crystal & case & method & remark & result \\
\hline
reaction Ru(dmpd)* → Ru(CH3C(CH2)CHC(CH2)CH2)* + H* on Ru(10-15) & dmpd: 2,4-dimethylpentadienyl & rev-vdW-DF2 & this method puts whole depositions too far uphill & reaction energy for separately adsorbed reactants and products -0.19 eV \\
clean Mo(110) surface & reaction C5H13O2Si* + H2O → C5H14O3Si + H* at a full inhibitor layer of trimethoxy(propyl)silane (bound by Si(nPr)(OMe)3 → SiC5H13O2* + CH2O* + ½ H2; 2.0 per nm²), 1.54 nm² cell & r2SCAN+rVV10 & this method missed its lab check on layers' densities and losses & ΔE_rxn (separated reactants → adsorbed products) -0.17 eV; overall reaction energy, separated reactants to separated products 0.56 eV; reaction energy from the separated reactants to the separated products, with the surface annealed 0.13 eV; desorption energy of the gaseous by-product 0.73 eV \\